Computed values

- TlI, sheet: GGA-PBEsol formation enthalpy -0.68 eV per atom
- Ni$_{3}$PtSi$_{4}$ [P4mm]: GGA-PBEsol (remark: doubtful: it includes the strain energy of another functional's geometry) formation enthalpy -0.53 eV per atom
- Nb$_{2}$TaP$_{3}$ [P2/m]: GGA-PBE (remark: doubtful: it includes the strain energy of another functional's geometry) formation enthalpy -0.61 eV per atom
- ordered BiSbSe$_{1.5}$Te$_{1.5}$ [Cm]: PBE+D3(BJ) formation enthalpy -0.18 eV per atom
- GeSc$_{2}$Te$_{4}$ [I-4m2]: r²SCAN formation enthalpy -0.94 eV per atom
- rock salt scandium(III) nitride [Fm-3m]: PET-MAD-S 1.6 (machine-learned potential) formation enthalpy -2.23 eV per atom [lab value: formation enthalpy -285 kJ/mol, or -1.48 eV/atom (298 K)]
- Sb$_{4}$Si$_{3}$O$_{12}$ [I-43d]: GGA-PBE formation enthalpy -2.03 eV per atom
- Al$_{6}$CuNi$_{3}$Co$_{2}$ [Cm]: RPBE (remark: doubtful: it includes the strain energy of another functional's geometry) formation enthalpy -0.52 eV per atom
- InBiSb$_{2}$Te$_{6}$ [R3m]: r²SCAN (remark: doubtful: it includes the strain energy of another functional's geometry) formation enthalpy -0.21 eV per atom
- Pd8In3Bi [P-6m2]: GGA-PBEsol (remark: doubtful: it includes the strain energy of another functional's geometry) formation enthalpy -0.39 eV per atom
- Mn$_{3}$Cs$_{2}$O$_{4}$ [C2/c]: PBE+U formation enthalpy -1.77 eV per atom
- MgSn2ZnO4 [P4mm]: SevenNet-0 (machine-learned potential) (remark: doubtful: it includes the strain energy of another functional's geometry) formation enthalpy -1.47 eV per atom
- ordered Ge$_{0.5}$Si$_{2}$Sn$_{0.5}$C$_{2}$ [Imm2]: PBE+D3(BJ) (remark: doubtful: it includes the strain energy of another functional's geometry) formation enthalpy 0.05 eV per atom
- AlBiGa$_{2}$O$_{6}$ [Cm]: GGA-PBE (remark: doubtful: it includes the strain energy of another functional's geometry) formation enthalpy -1.83 eV per atom
- zirconium monogermanide [Fm-3m]: GGA-PBE formation enthalpy -0.75 eV per atom
- Ni$_{5}$Ca [P6/mmm]: LDA (remark: doubtful) formation enthalpy -0.06 eV per atom
- sodium rhenate(VII) [I4$_{1}$/amd]: r2SCAN+rVV10 formation enthalpy -1.87 eV per atom [lab value: NaReO4 (I41/a): formation enthalpy -1042 kJ/mol (298.15 K)]
- PbSi2Ge3 [C222]: PW91 (remark: doubtful: it includes the strain energy of another functional's geometry) formation enthalpy 0.16 eV per atom
- LuSbO$_{3}$ [R-3]: MACE-MPA-0 (machine-learned potential) formation enthalpy -2.61 eV per atom
- Ti$_{3}$VSi$_{2}$Ge$_{2}$ [Pmmm]: rSCAN (remark: doubtful: it includes the strain energy of another functional's geometry) formation enthalpy -0.41 eV per atom
- pyrite-type cobalt diselenide: SevenNet-0 (machine-learned potential) formation enthalpy -0.29 eV per atom [lab value: formation enthalpy -105.5 kJ/mol (298.15 K, selected mean of calorimetric and electrochemical cell values)]
- Sb$_{2}$Se$_{2}$Te [R3m]: MS2 (remark: doubtful: it includes the strain energy of another functional's geometry) formation enthalpy -0.19 eV per atom
- Al$_{3}$Co$_{6}$TaTi$_{2}$ [Pmm2]: optB86b-vdW (remark: doubtful: it includes the strain energy of another functional's geometry) formation enthalpy -0.37 eV per atom
- ordered W$_{0.5}$Mo$_{0.5}$Se$_{2}$ [P3m1]: r²SCAN (remark: doubtful: it includes the strain energy of another functional's geometry) formation enthalpy -0.40 eV per atom